First-principles data

hexagonal RbYTe2 (P63/mmc) | r2SCAN + SOC | number density of carriers of each sign without doping at 600 K: 1e+14 cm^-3
TiRuIrPt (Pmmm) | r²SCAN | size of the Ru NMR quadrupolar coupling C_Q: 14.3 MHz | highest pure quadrupole resonance frequency of ruthenium: 3.98 MHz | electric field gradient V_zz at Ir: -4.44 ×10²¹ V/m² | quadrupole asymmetry parameter for iridium: 0.45 | size of the Ir NMR quadrupolar coupling C_Q: 87.7 MHz | highest pure quadrupole resonance frequency of iridium: 45.3 MHz
cubic Ba4MgSn3O12 (Im-3m) | r²SCAN | spin stiffness D: 932 meV Å² | magnetic exchange stiffness (A_ex): 2.6 pJ/m
orthorhombic Nb5Ga13 (Cmmm) | HSE06 + SOC | undoped conductivity σ along lattice vector c divided by scattering time τ at 300 K: 270 ×10¹⁸ per Ω m s | undoped conductivity σ along lattice vector c divided by scattering time τ at 600 K: 270 ×10¹⁸ per Ω m s | undoped conductivity σ along lattice vector c divided by scattering time τ at 900 K: 260 ×10¹⁸ per Ω m s
monoclinic Hf2Fe2Ge2C (C2/m) | r2SCAN + SOC | orbital moment μ_L of Hf with magnetisation parallel to [304]: 0.001 μ_B | orbital moment μ_L of Fe with magnetisation parallel to [304]: 0.080 μ_B | orbital moment μ_L of Ge with magnetisation parallel to [304]: 0.003 μ_B
monolayer BiOI on ZrSiS | r2SCAN+rVV10 with HSE06 band edges (remark: this method failed a lab check: a barrier's change between two contacts, against spectra) | electron injection barrier: -0.068 eV
trigonal Mg4Nb2O9 (P-3c1), Cl_{O} defect, 12g (0.03, 0.35, 0.92), in the defect's most favourable growth limit | r2SCAN with HSE06 band edges | defect formation energy at the valence band maximum (q = +1): -1.75 eV
skutterudite IrAs3, S_{As} defect | HSE06 | trap level E_t − E_v (1+/0): 0.01 eV | donor ionization energy (1+/0): 0.74 eV | acceptor ionization energy (0/1−): 0.13 eV | trap depth E_c − E_t (0/1−): 0.63 eV
tetragonal Y3PdAu2 (P4/mmm) | r²SCAN | size of the Au NMR quadrupolar coupling C_Q: 10.3 MHz | highest pure quadrupole resonance frequency of gold: 5.17 MHz
orthorhombic HgSO4 (Pmn21) | r²SCAN | electric field gradient V_zz at Hg: 20.6 ×10²¹ V/m² | quadrupole asymmetry parameter for mercury: 0.70 | size of the Hg NMR quadrupolar coupling C_Q: 193 MHz | highest pure quadrupole resonance frequency of mercury: 104 MHz | quadrupole asymmetry parameter for sulfur: 0.05
tetragonal Rb3CuF7 (P4/mbm) | r²SCAN | current spin polarisation P: -92 %
orthorhombic FeCr2IrO8 (Cmmm), 193Ir Mössbauer spectrum | r²SCAN | Ir Mössbauer ΔE_Q: -2.63 mm/s | electric field gradient V_zz at Ir: -15.6 ×10²¹ V/m² | quadrupole asymmetry parameter for iridium: 0.77